Calculated properties

An O atom (neighbours Zn at 2.01 Å (which has 4 O), Zn at 2.10 Å (4 O), In at 2.13 Å (4 O), In at 2.28 Å (6 O); 2.85 Å from the defect) at an O vacancy (charge 0; the missing O was bonded to 1 In, 1 Ga and 2 Zn; nearest metals Ga at 1.6 Å, Zn at 1.8 Å, In at 2.2 Å, Zn at 2.6 Å and Ga at 3.5 Å) in amorphous InGaZnO4 of low density (5.53 g/cm³) was studied in r2SCAN with a full core hole (remark: such values missed their lab check; a learned potential made the glass), where its change in oxygen K-edge X-ray absorption onset energy from that of the same atom without the defect equals -0.33 eV and its ΔE_centroid (O K-edge XAS, relative to the same atom without the defect) equals -0.07 eV.